r2SCAN+rVV10 run on CdHg2Zn2Se5 in No. 44, (100)-oriented surface, 4.2 Å film finished: surface formation energy = 0.35 J/m²
HSE06 run on Fe10Si in No. 12, (100)-oriented surface, 14.9 Å film (remark: doubtful: it includes the strain energy of another functional's geometry) finished: surface formation energy = 2.05 J/m²
PET-OMat-S (machine-learned potential) run on vacancy-ordered double perovskite cesium tellurium chloride, (111)-oriented surface, 18.1 Å film finished: surface formation energy = 0.04 J/m²
MACE-MPA-0+D3(BJ) (machine-learned potential) run on BaZnO2 in Pna21, (010) surface, 7.3 Å film finished: surface formation energy = 0.74 J/m²